Calculated properties

IrCl3 on Zn-precovered Ir(111) (15.5 Zn/nm²), 1.03 nm² surface supercell
functional: rev-vdW-DF2
remark: it may split as it lands
minimum bond length from adsorbed-species iridium to surface zinc: 2.44 Å
minimum bond length from adsorbed-species chlorine to surface zinc: 2.45 Å
longest iridium-chlorine bond length in the adsorbate: 2.38 Å